First-principles data

Within DFT (r2SCAN), Y2In2Al (P4/mbm) is found to have a V/N of 25.3 Å3/atom.
Within DFT (r2SCAN), Nb12IrPt3 (Pmmm) is found to have an average QTAIM atomic volume of Nb of 15.1 Å^3, an average QTAIM atomic volume of Ir of 23.7 Å^3 and an average QTAIM atomic volume of Pt of 23.4 Å^3.
Within DFT (r2SCAN), Hf3MnB7 (Cmcm, #63) is found to have a principal EFG component V_zz at the Mn site of 5.12 ×10²¹ V/m², an EFG asymmetry parameter η at the Mn site of 0.37, a magnitude of the Mn quadrupole coupling constant of 40.9 MHz and a highest NQR transition frequency for Mn of 12.0 MHz.
1T-Nb2CS2 was studied in r2SCAN+rVV10, where its resistivity–mean free path product along the worst axis equals 183 ×10⁻¹⁶ Ω m².
Within DFT (r2SCAN), Ca5Ga2Al (I4/mcm, #140) is found to have a ΔH_f of -0.37 eV per atom.
CrSnO2 (R-3m, #166) was studied in r2SCAN+U, where its ε″ (interband, 3 eV) equals 3.0 and its ε″ (interband, 5 eV) equals 4.5.
Within DFT (r2SCAN), Zr3Ni3Zn (Cmcm, #63) is found to have a smallest nickel–nickel separation d_min of 2.40 Å, a nearest-neighbour Ni–Zn distance of 2.43 Å and a nearest-neighbour Zr–Ni distance of 2.56 Å.
Within r2SCAN+SOC, Ag2TeSe2S (Cc, #9) is found to have a spin-orbit-induced spin splitting in the valence band of 29 meV and a conduction-electron spin splitting of 54 meV.
Ba6Ag2N (P21/c, #14) was studied in DFT (r2SCAN), where its average Ba Bader charge equals 0.93 e, its average Ag Bader charge equals -1.75 e and its average N Bader charge equals -1.87 e.
TiSnS4 (C2/m, #12) was studied in r2SCAN+rVV10, where its L* equals 65, its CIELAB a* equals 0.00, its CIE b* equals 11 and its chroma (C*_ab) equals 11.
Within r2SCAN+rVV10, HgPu2Br6 (C2/m, #12) is found to have an electron DOS mass m_de of 20 m0, a conduction-band effective DOS at 300 K of 2.3e+21 cm^-3, an energy separation to the next conduction band of the same spin of 0.04 eV, an effective mass of holes of 3.9 m0, a density-of-states mass m_d* for holes of 2.8 m0 and an effective density of states in the valence band at 300 K of 1.2e+20 cm^-3.
Within DFT (r2SCAN), Y10PtAl3 (P63/mmc, #194) is found to have a net magnetic moment μ of 0.15 μB per atom.
BaYIn (P4/nmm, #129) was studied in DFT (r2SCAN), where its ΔH_f equals -0.43 eV per atom.
Within DFT (r2SCAN), PtCu4Si (C2/m, #12) is found to have a C11 of 257 GPa, a C12 of 129 GPa, a C13 of 156 GPa, a C22 of 246 GPa, a C23 of 162 GPa and a C33 of 263 GPa.
Within DFT (r2SCAN), MnIrPtAl (I-4m2) is found to have a resistivity–mean free path product along the worst axis of 31.6 ×10⁻¹⁶ Ω m².
Within r2SCAN+U, Cu2Ti3W(PO4)6 (P1, #1) is found to have a number of electrons in occupied 3p states per P atom of 1.0, a centre of gravity of the occupied P 3p states with respect to the top of the valence band of -7.50 eV, a number of electrons in occupied 2p states per O atom of 5.0 and a centre of gravity of the occupied O 2p states with respect to the top of the valence band of -5.26 eV.
Within DFT (r2SCAN), Ba2Pt7Zn12 (P-6, #174) is found to have a calculated electronic band gap E_g with SOC included of 0.00 eV.
Sr2GaZrS5 (Cmc21, #36) was studied in DFT (r2SCAN), where its magnitude of the Zr quadrupole coupling constant equals 16.7 MHz and its highest NQR transition frequency for Zr equals 4.64 MHz.
Within r2SCAN+rVV10, Tl2PbNb2O7 (C2/m, #12) is found to have an electron DOS mass m_de of 2.2 m0, a conduction-band effective DOS at 300 K of 8.1e+19 cm^-3, an energy separation to the next conduction band of 0.00 eV, an effective mass of holes of 0.67 m0, a density-of-states mass m_d* for holes of 1.2 m0 and an effective density of states in the valence band at 300 K of 3.2e+19 cm^-3.
Within DFT (r2SCAN), LaGaC (C2/m, #12) is found to have an ε″ (interband, 0.5 eV) of 29, an ε″ (interband, 0.75 eV) of 25, an ε″ (interband, 1 eV) of 22, an ε″ (interband, 1.25 eV) of 21, an ε″ (interband, 1.5 eV) of 21 and an ε″ (interband, 2 eV) of 18.
BaSr14La (P4/mmm, #123) was studied in DFT (r2SCAN), where its N_5d(E_F) of Ba in states/(eV·Ba atom) equals 0.82, its N_4d(E_F) of Sr in states/(eV·Sr atom) equals 0.57, its N_5d(E_F) of La in states/(eV·La atom) equals 1.82 and its N_4f(E_F) of La in states/(eV·La atom) equals 0.14.
Be2ZnH6 (Ibam, #72) was studied in r2SCAN+SOC, where its spin-orbit-induced spin splitting in the valence band equals 0.00 meV, its valence-band linear Rashba/Dresselhaus spin-splitting coefficient equals 0.00 eV Å, its conduction-electron spin splitting equals 0.00 meV and its SOC-induced spin-splitting parameter α (conduction band) equals 0.00 eV Å.
LiSrPuCl6 (P-31c, #163) was studied in r2SCAN+U, where its net magnetic moment μ equals 0.56 μB per atom.
Pd4Cu4Au3 (Immm, #71) was studied in DFT (r2SCAN), where its calculated VBM–CBM gap equals 0.00 eV.